First-principles data

r2SCAN+rVV10 predicts that francium americium selenide (FrAmSe₂) (space group R3̄m) has a sizes of spin moments (with spin-orbit coupling, Am) of 5.80 μB and a net spin moment (with spin-orbit coupling) of 5.85 μB per formula unit.
r2SCAN meta-GGA gives Fe2RhO (space group P3m1) a nearest neighbours (Fe–O) of 1.86 Å and a nearest neighbours (Fe–Rh) of 2.59 Å.